Relaxed structures from a DFT study of the reaction Sn-O + H2O → Sn-OH + H-O of one molecule with one Sn-O bond in amorphous ZnSnO3

They can include metastable forms, forms that only their symmetry keeps from distorting, and reference structures, such as a clean host or a free molecule. Many lattices were held, and may come from another functional. Learned potentials proposed many of the starting structures, and made any amorphous part.

A cell of the film with the gas or its products, at a minimum along the reaction's path (2 H, 64 O, 21 Sn and 21 Zn atoms), relaxed in r2SCAN+rVV10:
108
Lattice="10.7481 0.1436 -0.1822 0.1465 10.5261 0.0499 -0.184 0.0464 11.1782" pbc="T T T"
O 6.485 1.863 0.046
O 6.628 7.488 0.016
O 1.527 6.388 0.212
Sn 4.815 8.169 0.588
Zn 6.293 5.515 0.737
O 0.11 1.15 0.78
O 9.383 7.149 0.772
O 5.807 9.917 0.789
O 9.385 3.91 0.901
O 4.528 6.221 0.898
Zn 8.065 8.62 0.931
Sn 2.897 5.108 0.982
O 3.483 1.256 1.329
O 1.473 3.626 1.364
O 8.968 10.327 1.475
Zn 5.515 1.242 1.745
Sn 0.421 7.253 1.756
O 1.164 9.103 1.963
O 4.002 3.922 2.231
O 7.321 5.016 2.218
Sn 10.519 0.296 2.407
O 4.17 8.345 2.508
Sn 8.512 3.369 2.591
O 2.036 6.317 2.628
Zn 2.972 10.032 2.6
Sn 2.603 2.505 2.685
O 7.067 7.895 2.66
O 6.777 2.382 3.051
O 10.116 6.703 3.221
O 1.542 0.927 3.253
O 9.731 1.965 3.334
H 3.661 4.924 3.388
O 4.763 0.227 3.453
Sn 7.997 6.29 3.617
Sn 5.818 9.023 3.715
Zn 5.379 3.686 3.928
Sn 3.09 7.227 4.107
O 10.401 9.745 4.102
O 9.081 4.549 4.176
O 3.788 5.325 4.283
O 3.623 2.481 4.427
O 2.783 9.17 4.536
Zn 7.077 1.468 4.785
O 1.165 3.715 4.823
O 6.488 5.305 4.79
Sn 0.122 5.398 4.869
H 5.631 6.608 4.851
O 5.107 7.517 4.968
O 7.039 10.011 4.986
Zn 3.457 0.615 5.147
O 8.328 7.569 5.083
Zn 0.052 2.036 5.201
O 1.593 6.7 5.352
Sn 8.998 9.476 5.467
Zn 1.238 9.499 5.637
Zn 2.955 3.866 5.72
O 8.748 1.059 5.837
O 5.928 2.666 5.801
O 1.502 0.883 6.028
O 10.155 5.896 6.536
O 10.597 8.936 6.601
Sn 6.366 4.404 6.697
O 4.334 4.964 6.709
O 4.61 10.594 6.823
Zn 8.473 6.837 6.875
Zn 4.59 6.888 7.027
Zn 6.458 9.923 7.11
O 10.518 2.677 7.165
Zn 1.518 7.075 7.247
O 3.203 8.138 7.211
O 6.618 6.363 7.302
O 8.135 9.011 7.277
Zn 4.927 1.885 7.542
O 8.129 3.755 7.467
O 3.05 2.756 7.572
Sn 8.664 1.794 7.736
Zn 10.011 4.474 7.77
Sn 1.432 1.577 7.959
O 1.962 5.266 8.148
O 6.797 1.04 8.219
O 5.573 3.559 8.527
Sn 3.761 9.562 8.47
O 9.786 0.337 8.582
Sn 9.748 8.813 8.569
Sn 3.746 4.549 8.684
O 1.92 10.276 8.701
O 5.714 8.966 8.847
O 0.724 7.645 8.906
O 8.616 7.102 8.994
O 4.627 6.37 9.104
Sn 6.56 6.96 9.265
O 4.228 0.829 9.435
Zn 0.94 5.891 9.62
O 10.263 4.743 9.702
O 1.314 2.262 9.866
O 8.837 2.317 9.87
Zn 6.939 3.271 9.994
Sn 6.053 0.258 10.092
O 7.889 9.742 10.225
O 7.1 5.17 10.282
Zn 1.482 8.952 10.293
O 3.337 8.804 10.419
O 10.419 9.213 10.535
O 3.372 3.992 10.585
Sn 9.257 0.413 10.679
Zn 3.12 1.973 10.686
Zn 8.919 5.719 10.789
Sn -0.097 3.027 11.105

A cell of the film after the gas was taken out (63 O, 21 Sn and 21 Zn atoms), relaxed in r2SCAN+rVV10:
105
Lattice="10.7481 0.1436 -0.1822 0.1465 10.5261 0.0499 -0.184 0.0464 11.1782" pbc="T T T"
O 6.477 1.889 0.035
O 6.64 7.513 -0.032
O 1.597 6.434 0.28
Sn 4.831 8.197 0.579
Zn 6.33 5.557 0.696
O 9.409 7.149 0.745
O 0.1 1.164 0.799
O 5.8 9.951 0.792
O 9.384 3.912 0.901
Zn 8.077 8.598 0.941
O 4.586 6.266 0.97
Sn 2.966 5.152 1.097
O 3.504 1.457 1.441
O 1.48 3.706 1.392
O 8.977 10.311 1.478
Zn 5.526 1.269 1.763
Sn 0.429 7.274 1.769
O 1.165 9.119 2.004
O 7.317 5.012 2.186
Sn 10.516 0.306 2.425
O 4.053 8.505 2.426
Zn 3.019 10.241 2.521
Sn 8.498 3.376 2.588
O 3.91 4.119 2.559
O 2.105 6.335 2.711
O 7.011 7.863 2.664
Sn 2.51 2.67 2.859
O 6.781 2.353 3.048
O 1.515 0.999 3.242
O 10.172 6.789 3.247
O 9.708 1.978 3.349
O 4.791 0.244 3.482
Sn 7.816 6.224 3.695
Sn 5.759 8.99 3.728
Zn 5.325 3.6 3.909
O 9.106 4.592 4.137
Sn 2.995 7.492 4.059
O 10.379 9.782 4.135
O 3.635 2.467 4.533
O 2.66 9.364 4.56
O 1.211 3.692 4.694
O 6.461 5.03 4.742
Zn 7.062 1.424 4.78
Sn 0.166 5.411 4.801
O 4.874 7.507 4.793
O 7.024 9.959 4.99
O 8.293 7.504 5.106
Zn 3.482 0.586 5.162
Zn -0.018 2.019 5.239
O 1.815 6.503 5.361
Sn 8.968 9.428 5.461
Zn 1.171 9.616 5.736
O 8.752 1.043 5.845
O 5.934 2.534 5.892
Zn 2.859 3.702 5.875
O 1.477 0.962 6.072
O 10.234 5.874 6.491
O 4.273 4.92 6.582
O 10.584 8.855 6.582
Sn 6.334 4.338 6.67
Zn 4.646 6.868 6.718
O 4.605 10.569 6.844
Zn 8.51 6.76 6.884
Zn 6.467 9.947 7.119
O 10.521 2.7 7.185
O 6.601 6.324 7.23
Zn 1.555 7.025 7.244
O 3.243 8.075 7.194
O 8.136 9.02 7.283
O 8.128 3.771 7.472
Zn 4.907 1.858 7.588
Sn 8.659 1.805 7.739
O 3.029 2.741 7.653
Zn 10.037 4.496 7.787
Sn 1.402 1.557 8.031
O 6.802 1.051 8.25
O 1.945 5.236 8.196
O 5.545 3.584 8.517
Sn 3.773 9.506 8.455
O 9.818 0.347 8.562
Sn 9.751 8.809 8.567
Sn 3.756 4.596 8.699
O 1.925 10.228 8.663
O 5.734 8.972 8.841
O 8.612 7.083 8.942
O 0.728 7.624 8.901
O 4.621 6.386 9.07
Sn 6.538 6.965 9.2
O 4.218 0.819 9.46
O 10.296 4.757 9.721
Zn 0.985 5.91 9.699
O 1.351 2.254 9.927
O 8.853 2.323 9.866
Zn 6.943 3.281 9.979
Sn 6.059 0.267 10.099
O 7.106 5.183 10.242
O 7.904 9.753 10.223
Zn 1.494 8.939 10.281
O 3.347 8.786 10.399
O 10.436 9.225 10.526
Sn 9.267 0.423 10.681
Zn 3.187 2.039 10.743
O 3.427 4.059 10.65
Zn 8.916 5.716 10.779
Sn -0.067 3.047 11.14

A cell of the film after the reaction (2 H, 64 O, 21 Sn and 21 Zn atoms), relaxed in r2SCAN+rVV10:
108
Lattice="10.8357 0.1535 0.0463 0.1577 10.8303 0.1235 0.0515 0.1211 10.7823" pbc="T T T"
O 0.995 6.444 0.127
Zn 6.075 5.025 0.181
Sn 9.05 2.755 0.344
O 1.309 9.025 0.323
Sn 0.777 4.484 0.413
O 5.276 0.98 0.465
O 9.04 6.719 0.539
Sn 3.868 2.441 0.749
Zn 7.704 8.214 0.696
O 4.129 9.256 0.713
O 7.362 10.236 0.67
Zn 3.826 7.317 0.927
O 9.585 9.126 0.981
O 2.653 4.138 1.09
O 7.631 4.204 1.157
O 0.129 2.788 1.334
Zn 2.238 10.395 1.34
Sn 10.751 7.618 1.588
O 5.075 5.945 1.746
Sn 5.611 10.067 1.738
Sn 9.21 10.87 1.843
O 8.176 1.8 1.91
Zn 8.742 5.478 2.155
O 2.663 1.492 2.276
O 6.459 8.316 2.339
O 4.79 3.202 2.422
O 2.67 6.781 2.398
Zn 6.758 3.066 2.525
O 10.778 5.666 2.453
Sn 3.503 4.86 2.77
H 8.24 8.118 2.824
O 10.779 0.493 2.862
O 8.895 7.415 3.01
Sn 0.836 2.17 3.126
O 2.906 9.863 3.123
O 0.446 8.427 3.262
Sn 5.828 6.721 3.497
O 5.501 10.934 3.512
O 7.316 5.214 3.626
O 8.61 10.151 3.646
O 1.983 3.854 3.711
Sn 2.345 8.098 3.944
Sn 3.471 0.66 4
O 10.243 3.466 4.117
Zn 7.088 0.431 4.421
O 7.018 2.359 4.374
O 4.652 5.25 4.384
O 4.357 7.996 4.354
Sn 0.452 5.032 4.496
H 7.482 5.102 4.588
Sn 10.48 10.105 4.621
O 1.662 1.248 4.826
O 1.906 6.406 4.901
Zn 8.641 7.47 4.926
Zn 8.782 2.685 5.029
Zn 5.508 3.529 4.979
O 6.752 7.476 5.139
O 4.18 2.151 5.25
O 1.407 9.317 5.488
O 9.64 0.866 5.576
O 9.97 6.263 5.573
Sn 5.386 8.841 5.85
Zn 2.417 2.79 6.015
O 9.56 8.907 6.01
O 3.952 10.341 5.959
O 6.697 10.29 6.173
O 1.163 4.192 6.303
O 6.571 4.441 6.335
Zn 2.544 5.755 6.61
Zn 4.676 1.077 6.872
Zn 5.491 5.858 6.947
O 8.639 2.848 6.987
Sn 2.119 10.419 7.012
Sn 10.352 7.462 7.283
O 5.021 7.642 7.345
Zn 8.009 9.45 7.349
O 3.929 4.787 7.393
O 2.706 1.378 7.504
Sn 9.671 1.235 7.575
O 1.518 7.059 7.591
O 8.284 7.666 7.91
Sn 7.036 3.422 7.998
Zn 0.21 4.131 8.036
O 0.393 10.54 7.975
O 5.864 1.812 8.095
O 9.911 5.753 8.209
O 10.755 2.47 8.639
O 2.837 9.406 8.578
O 8.485 10.842 8.612
O 6.992 5.081 9.032
Zn 1.72 2.054 9.129
O 10.613 8.373 9.124
O 5.628 10.047 9.074
Zn 5.33 8.043 9.206
Zn 3.552 4.915 9.275
O 1.744 4.085 9.428
Sn 8.486 6.35 9.467
Sn 1.782 7.868 9.455
Sn 6.7 0.655 9.628
O 7.728 2.411 9.713
O 3.609 6.96 9.834
Zn 3.878 10.517 9.802
Zn 10.519 10.112 9.991
O 4.838 3.818 10.252
O 6.691 7.219 10.304
O 9.852 4.522 10.355
O 2.73 1.17 10.492
O 9.867 0.946 10.8

A cell of the film with the gas or its products, at a minimum along the reaction's path (2 H, 64 O, 21 Sn and 21 Zn atoms), relaxed in r2SCAN+rVV10:
108
Lattice="10.7481 0.1436 -0.1822 0.1465 10.5261 0.0499 -0.184 0.0464 11.1782" pbc="T T T"
O 6.505 1.875 -0.07
O 6.586 7.474 -0.041
O 1.557 6.417 0.452
Sn 4.78 8.193 0.512
Zn 6.171 5.394 0.619
O 0.068 1.175 0.746
O 9.328 3.856 0.729
O 4.491 6.236 0.661
O 5.831 9.925 0.726
Sn 3.003 5.035 1.037
Zn 7.86 8.684 0.965
O 3.422 1.13 1.227
O 9.172 7.056 1.236
O 1.504 3.62 1.298
Sn 0.284 7.642 1.458
O 9.036 10.245 1.5
Zn 5.528 1.271 1.628
O 4.262 3.591 1.91
O 1.212 9.35 1.899
O 7.251 4.934 2.084
Sn 10.523 0.43 2.413
O 4.01 8.422 2.366
Sn 8.547 3.43 2.482
Zn 2.943 10.14 2.471
Sn 2.692 2.512 2.554
O 6.852 7.93 2.646
O 6.89 2.28 2.967
O 2.946 5.667 2.977
O 1.481 1.15 3.285
H 4.254 5.402 3.325
Sn 7.915 6.344 3.328
O 0.735 7.069 3.349
O 4.751 0.303 3.43
O 9.674 2.069 3.383
O 9.513 5.034 3.394
O 5.22 5.255 3.714
Zn 5.356 3.326 3.785
Sn 5.585 9 3.766
Sn 2.783 7.406 3.946
O 10.505 9.979 4.155
O 3.562 2.596 4.381
H 5.286 5.906 4.439
O 2.679 9.339 4.451
O 8.981 7.516 4.565
Zn 7.178 1.372 4.707
Sn 0.205 5.649 4.785
O 4.762 7.541 4.848
O 1.099 3.865 4.932
O 7.051 9.86 4.91
Zn 0.317 2.106 4.998
O 7.41 5.295 5.049
Zn 3.476 0.689 5.092
Sn 9.064 9.413 5.352
O 1.971 6.402 5.507
O 6.012 2.631 5.689
Zn 2.879 3.973 5.697
Zn 1.286 9.621 5.747
O 8.694 0.902 5.894
O 1.602 0.982 6.015
Zn 8.341 6.645 6.321
O 4.399 4.968 6.487
O 10.152 5.929 6.473
O 10.648 8.865 6.537
Sn 6.454 4.367 6.619
O 4.668 10.612 6.738
Zn 4.611 6.929 6.783
Zn 6.541 9.874 7.021
O 8.133 8.692 7.06
O 10.529 2.64 7.231
O 3.209 8.186 7.177
O 6.648 6.358 7.261
Zn 1.622 7.035 7.302
Zn 4.987 1.884 7.449
O 3.113 2.825 7.511
O 8.151 3.674 7.53
Sn 8.745 1.707 7.74
Zn 10.012 4.505 7.734
Sn 1.518 1.669 7.928
O 6.857 0.963 8.157
O 1.976 5.274 8.238
O 5.601 3.561 8.414
Sn 9.701 8.598 8.421
Sn 3.814 9.59 8.397
Sn 3.809 4.59 8.598
O 1.942 10.319 8.581
O 9.897 10.61 8.675
O 5.769 8.992 8.773
O 4.636 6.409 8.941
O 0.739 7.62 8.927
Sn 6.572 6.951 9.201
O 8.62 7.104 9.234
O 4.258 0.854 9.349
O 10.306 4.813 9.697
O 8.913 2.205 9.801
Zn 1.062 5.921 9.786
O 1.358 2.218 9.858
Zn 7.03 3.262 9.868
Sn 6.082 0.253 10.012
Zn 1.463 9.111 10.105
O 7.081 5.15 10.227
O 3.328 8.848 10.322
O 7.885 9.697 10.27
O 3.39 4.012 10.493
Zn 3.206 2.02 10.632
Sn 9.296 0.294 10.679
O 10.468 9.012 10.698
Zn 8.875 5.741 10.873
Sn -0.08 3.029 11.013

A cell of the film with the gas or its products, at a minimum along the reaction's path (2 H, 64 O, 21 Sn and 21 Zn atoms), relaxed in r2SCAN+rVV10:
108
Lattice="10.7481 0.1436 -0.1822 0.1465 10.5261 0.0499 -0.184 0.0464 11.1782" pbc="T T T"
O 6.521 1.942 -0.087
Zn 6.002 5.26 0.41
O 1.512 6.416 0.487
Sn 4.79 8.23 0.506
O 4.453 6.277 0.643
O 0.164 1.145 0.734
O 9.374 3.848 0.728
O 5.79 10.009 0.682
Zn 7.759 8.864 0.883
Sn 2.992 5.077 1.108
O 3.418 1.178 1.206
O 9.102 7.12 1.228
O 1.519 3.632 1.328
Sn 0.257 7.66 1.481
O 9.038 10.312 1.469
Zn 5.481 1.438 1.605
O 7.291 4.967 1.762
O 4.339 3.603 1.879
O 1.178 9.343 1.941
O 3.975 8.437 2.34
Sn 10.528 0.478 2.409
Sn 8.485 3.451 2.441
O 6.759 8.142 2.506
Zn 2.91 10.14 2.487
Sn 2.702 2.525 2.566
Sn 7.876 6.517 2.903
O 6.794 2.443 3.024
O 3.065 5.564 3.064
O 1.528 1.116 3.296
O 9.654 2.106 3.336
O 0.683 6.966 3.341
O 9.317 5.101 3.385
O 4.602 0.351 3.457
Zn 5.252 3.78 3.644
Sn 5.484 9.064 3.759
O 6.169 5.555 3.925
Sn 2.786 7.293 3.951
O 10.392 9.934 4.085
H 5.572 6.26 4.326
O 3.588 2.763 4.355
O 2.625 9.209 4.446
O 8.652 7.478 4.519
Zn 7.05 1.49 4.751
H 7.284 4.878 4.766
Sn 0.117 5.571 4.764
O 4.775 7.503 4.802
O 0.982 3.795 4.893
O 6.954 9.946 4.88
Zn 3.415 0.819 5.095
Zn 0.09 2.095 5.131
Sn 8.936 9.403 5.283
O 7.859 4.551 5.5
O 1.934 6.265 5.498
Zn 1.201 9.591 5.648
Zn 2.784 4.061 5.662
O 5.873 2.558 5.843
O 8.666 0.933 5.857
O 1.521 0.954 5.977
Zn 8.281 6.542 6.231
O 10.556 8.811 6.425
O 4.375 4.93 6.503
O 10.121 5.93 6.472
Zn 4.592 6.876 6.741
O 4.568 10.578 6.714
Sn 6.385 4.215 6.851
O 8.048 8.7 7.009
Zn 6.467 9.905 6.988
O 10.464 2.637 7.177
O 6.624 6.294 7.18
O 3.188 8.116 7.165
Zn 1.59 6.992 7.266
Zn 4.836 1.845 7.468
O 3.012 2.837 7.475
Sn 8.727 1.64 7.757
Zn 9.914 4.502 7.76
Sn 1.463 1.641 7.897
O 8.062 3.584 7.917
O 6.829 0.949 8.143
O 1.905 5.273 8.264
Sn 9.659 8.564 8.304
Sn 3.774 9.544 8.375
O 5.456 3.491 8.542
Sn 3.722 4.592 8.615
O 1.911 10.296 8.559
O 9.908 10.551 8.631
O 5.742 8.995 8.728
O 4.631 6.385 8.908
O 0.697 7.622 8.876
Sn 6.548 6.995 9.135
O 8.595 7.11 9.185
O 4.219 0.849 9.323
O 10.282 4.809 9.708
O 9.011 2.12 9.836
O 1.355 2.238 9.812
Zn 7.129 3.266 9.831
Zn 1.005 5.95 9.81
Sn 6.062 0.318 9.991
O 7.048 5.177 10.122
Zn 1.437 9.073 10.075
O 7.872 9.76 10.236
O 3.306 8.828 10.306
O 3.354 4.051 10.535
Zn 3.186 2.038 10.608
Sn 9.356 0.258 10.67
O 10.468 8.967 10.716
Zn 8.803 5.707 10.853
Sn -0.055 3.011 11.015
O 6.384 7.563 11.073

A cell of the film with the gas or its products, at a minimum along the reaction's path (2 H, 64 O, 21 Sn and 21 Zn atoms), relaxed in r2SCAN+rVV10:
108
Lattice="10.8357 0.1535 0.0463 0.1577 10.8303 0.1235 0.0515 0.1211 10.7823" pbc="T T T"
O 0.928 6.576 0.139
Zn 6.228 4.753 0.324
O 4.381 9.067 0.263
O 5.147 0.947 0.383
Sn 9.236 2.766 0.407
Sn 0.876 4.557 0.426
O 8.956 6.561 0.386
H 8.694 5.626 0.603
Sn 3.867 2.466 0.733
O 7.311 10.371 0.712
Zn 3.967 7.221 0.805
O 9.573 9.061 0.849
Zn 7.668 8.209 0.928
O 2.761 4.23 1.065
O 7.924 4.272 1.317
O 0.278 2.829 1.371
Zn 1.882 10.591 1.375
O 5.261 5.907 1.668
Sn 10.586 7.538 1.652
Sn 5.373 10.057 1.695
Sn 9.136 10.823 1.728
O 8.346 1.836 1.988
O 4.932 3.24 2.331
O 6.268 8.362 2.276
O 2.763 1.643 2.358
O 10.854 5.639 2.439
O 2.855 6.777 2.353
Zn 6.878 3.045 2.581
O 0.146 0.342 2.684
O 8.782 7.331 2.744
Sn 3.651 4.871 2.763
Zn 8.906 5.209 2.823
O 3.226 9.914 2.782
O 0.551 8.477 3.105
Sn 0.928 2.224 3.19
O 5.451 0.233 3.294
Sn 5.995 6.721 3.465
H 8.696 7.855 3.561
O 8.732 10.174 3.587
O 2.077 3.943 3.71
Sn 2.483 8.187 3.789
O 7.352 5.221 3.922
Sn 3.653 0.833 4.025
O 10.275 3.577 4.071
Zn 7.171 0.458 4.329
O 7.103 2.4 4.426
O 4.732 5.303 4.392
O 4.408 8.003 4.357
Sn 0.582 5.079 4.53
Sn 10.58 10.159 4.525
O 1.817 1.343 4.868
O 1.882 6.586 4.904
Zn 8.851 2.774 5.05
O 6.889 7.658 5
Zn 5.764 3.709 5.076
O 4.38 2.276 5.331
O 9.914 6.314 5.343
O 1.589 9.463 5.263
O 9.778 0.994 5.465
Zn 7.968 6.126 5.735
Sn 5.482 8.892 5.78
O 4.05 10.419 5.867
O 9.79 9.109 6.017
O 6.74 10.411 6.12
Zn 2.713 2.988 6.215
O 1.216 4.266 6.336
O 6.695 4.756 6.571
Zn 2.521 5.883 6.611
Sn 2.199 10.527 6.896
Zn 4.933 1 6.957
O 8.665 2.92 7.01
Sn 10.353 7.474 7.017
Zn 5.301 5.958 7.079
Zn 8.162 9.528 7.134
O 3.846 4.751 7.325
O 8.157 7.591 7.321
O 5.066 7.786 7.35
Sn 9.729 1.257 7.485
O 2.829 1.414 7.548
O 1.44 7.134 7.592
O 0.447 10.53 7.879
O 9.743 5.77 8.004
O 6.012 2.075 8.101
Zn 0.159 4.216 8.128
Sn 7.221 3.631 8.196
O 2.87 9.404 8.432
O 10.82 2.483 8.534
O 8.509 10.888 8.547
O 5.464 10.464 8.785
O 10.24 8.265 8.991
Zn 1.746 2.105 9.1
Sn 8.477 6.85 9.189
Zn 5.295 8.444 9.183
Zn 3.598 4.933 9.279
O 7.114 5.288 9.308
O 1.797 4.139 9.416
Sn 1.771 7.945 9.422
Sn 6.7 0.753 9.606
O 3.539 6.911 9.737
Zn 10.445 10.083 9.839
Zn 3.705 10.626 9.756
O 7.779 2.503 9.87
O 7.025 8.014 9.929
O 4.895 3.803 10.216
O 10.044 4.465 10.284
O 2.6 1.237 10.578
O 9.932 0.935 10.783
O 1.36 9.389 10.801

A cell of the film after the reaction (2 H, 64 O, 21 Sn and 21 Zn atoms), relaxed in r2SCAN+rVV10:
108
Lattice="10.8357 0.1535 0.0463 0.1577 10.8303 0.1235 0.0515 0.1211 10.7823" pbc="T T T"
H 9.362 5.505 0.129
O 0.975 6.539 0.111
O 4.371 9.064 0.245
Zn 6.229 4.762 0.303
O 9.044 6.507 0.346
O 5.148 0.943 0.368
Sn 9.21 2.744 0.437
Sn 0.909 4.534 0.449
Sn 3.867 2.455 0.711
O 7.305 10.37 0.715
Zn 3.952 7.207 0.785
O 9.568 9.07 0.79
O 2.786 4.223 1.047
Zn 7.669 8.214 0.955
O 0.29 2.799 1.348
O 7.82 4.156 1.309
Zn 1.905 10.575 1.363
Sn 10.626 7.564 1.57
O 5.249 5.897 1.667
Sn 5.354 10.054 1.688
Sn 9.146 10.796 1.726
O 8.368 1.791 2.03
O 2.755 1.612 2.338
O 4.9 3.204 2.341
O 2.857 6.767 2.34
O 6.23 8.361 2.281
O 10.808 5.648 2.406
Zn 6.844 2.978 2.575
Zn 8.77 5.35 2.552
O 0.151 0.319 2.685
O 8.772 7.411 2.651
Sn 3.655 4.856 2.757
O 3.251 9.896 2.769
O 0.551 8.471 3.074
Sn 0.934 2.197 3.182
O 5.464 0.244 3.279
Sn 5.956 6.732 3.475
H 8.659 7.934 3.467
O 8.733 10.137 3.587
O 2.064 3.938 3.669
Sn 2.475 8.177 3.772
O 7.369 5.281 3.868
Sn 3.673 0.844 4.014
O 10.313 3.52 4.074
Zn 7.187 0.446 4.327
O 7.09 2.393 4.428
O 4.724 5.29 4.394
O 4.383 7.985 4.395
Sn 0.54 5.067 4.469
Sn 10.579 10.144 4.523
O 1.834 1.318 4.865
O 1.852 6.566 4.856
Zn 8.852 2.765 4.999
O 6.879 7.673 5.001
Zn 5.769 3.711 5.073
O 1.593 9.456 5.249
O 4.385 2.28 5.33
O 9.908 6.293 5.363
O 9.753 0.975 5.466
Zn 7.97 6.126 5.674
Sn 5.478 8.894 5.797
O 4.059 10.428 5.863
O 9.813 9.098 6.026
O 6.742 10.415 6.12
Zn 2.739 3.004 6.223
O 1.214 4.256 6.293
O 6.695 4.771 6.549
Zn 2.533 5.87 6.532
Sn 2.196 10.554 6.863
Zn 4.942 0.998 6.952
O 8.664 2.948 6.969
Sn 10.366 7.453 7.02
Zn 5.298 5.954 7.1
Zn 8.185 9.542 7.114
O 3.836 4.743 7.309
O 8.174 7.608 7.335
O 5.086 7.784 7.37
Sn 9.716 1.298 7.484
O 2.819 1.432 7.55
O 1.461 7.089 7.559
O 0.468 10.618 7.887
O 6.022 2.075 8.091
Zn 0.203 4.236 8.054
O 9.764 5.781 8.069
Sn 7.226 3.638 8.174
O 2.84 9.417 8.408
O 8.517 10.896 8.537
O 10.739 2.542 8.607
O 5.47 10.46 8.775
O 10.334 8.296 8.968
Zn 1.691 2.079 9.09
Sn 8.446 6.871 9.194
Zn 5.286 8.436 9.201
Zn 3.58 4.927 9.266
O 7.095 5.298 9.277
O 1.768 4.127 9.415
Sn 1.76 7.935 9.383
Sn 6.707 0.75 9.598
O 3.546 6.912 9.71
Zn 3.705 10.626 9.725
O 7.804 2.496 9.842
Zn 10.464 10.11 9.821
O 7.011 8.002 9.979
O 4.889 3.801 10.198
O 9.995 4.526 10.407
O 2.595 1.227 10.555
O 9.929 0.937 10.784
O 1.356 9.34 10.83

A cell of the film after the reaction (2 H, 64 O, 21 Sn and 21 Zn atoms), relaxed in r2SCAN+rVV10:
108
Lattice="10.7481 0.1436 -0.1822 0.1465 10.5261 0.0499 -0.184 0.0464 11.1782" pbc="T T T"
O 6.437 1.875 0.045
O 1.73 6.467 0.468
Sn 4.807 8.163 0.53
Zn 6.449 5.564 0.628
O 0.023 1.182 0.815
O 4.678 6.213 0.837
O 5.682 9.957 0.775
O 9.328 3.915 0.884
O 9.265 7.043 0.984
Zn 7.958 8.585 0.972
O 1.566 3.684 1.141
Sn 3.153 5.028 1.117
O 3.233 1.27 1.291
Sn 0.322 7.573 1.437
O 9.004 10.204 1.495
Zn 5.274 1.543 1.657
O 1.16 9.269 1.997
O 4.261 3.52 2.095
O 7.259 5.138 2.279
O 3.891 8.464 2.341
Zn 2.878 10.215 2.4
Sn 10.44 0.384 2.459
O 6.695 8.026 2.494
Sn 8.454 3.469 2.6
Sn 2.431 2.666 2.71
O 6.798 2.37 3.047
O 3.135 5.614 3.064
O 1.443 1.021 3.325
O 0.65 6.836 3.323
O 4.584 0.4 3.423
O 9.55 1.977 3.421
Sn 5.494 9.155 3.642
Zn 5.257 3.474 3.841
O 0.96 3.677 3.788
Sn 6.947 6.458 3.771
Sn 2.68 7.35 3.82
O 9.206 4.688 4.149
O 10.374 9.778 4.111
O 3.525 2.566 4.448
O 5.191 7.403 4.636
O 2.727 9.196 4.563
O 8.402 7.425 4.716
Zn 7.071 1.419 4.762
O 6.46 4.804 4.77
Sn 0.416 5.332 4.824
Zn 0.366 2.133 4.905
O 6.938 9.931 4.859
H 8.802 4.458 5.008
Zn 3.434 0.655 5.137
Sn 8.9 9.376 5.338
O 1.985 6.447 5.492
Zn 1.175 9.589 5.66
O 8.59 0.859 5.93
O 5.851 2.463 5.893
Zn 3.086 3.707 5.867
O 1.517 0.969 6.013
O 1.233 3.999 6.259
O 10.12 5.886 6.425
Zn 4.679 6.871 6.517
O 10.54 8.85 6.506
Zn 8.443 6.752 6.601
Sn 6.323 4.235 6.734
O 4.349 4.935 6.653
O 4.606 10.553 6.775
Zn 6.485 9.927 7.045
H 1.413 4.491 7.13
O 8.065 8.777 7.123
O 6.652 6.266 7.158
O 3.362 8.048 7.184
O 8.16 3.662 7.298
Zn 1.699 7.049 7.304
O 10.436 2.566 7.384
Zn 4.931 1.788 7.632
O 3.132 2.723 7.736
Zn 9.964 4.474 7.741
Sn 8.663 1.688 7.767
Sn 1.451 1.609 7.957
O 6.809 0.962 8.269
O 2.012 5.288 8.332
Sn 9.73 8.668 8.427
Sn 3.827 9.501 8.416
O 1.947 10.236 8.536
O 5.619 3.528 8.556
Sn 3.845 4.593 8.732
O 9.892 10.658 8.704
O 5.783 8.966 8.783
O 0.745 7.604 8.893
O 8.635 7.068 9.016
O 4.686 6.369 9.084
Sn 6.571 6.977 9.13
O 4.226 0.772 9.428
O 10.319 4.795 9.698
O 1.284 2.161 9.888
O 8.84 2.237 9.867
Zn 1.064 5.946 9.855
Zn 6.987 3.248 10.048
Sn 6.047 0.234 10.134
Zn 1.489 9.086 10.111
O 7.171 5.157 10.181
O 3.331 8.742 10.314
O 7.876 9.702 10.294
O 3.482 3.983 10.596
Sn 9.283 0.304 10.706
Zn 3.101 2 10.66
O 10.499 9.048 10.668
Zn 8.941 5.765 10.767
Sn -0.115 3.035 11.075
O 6.455 7.56 11.068
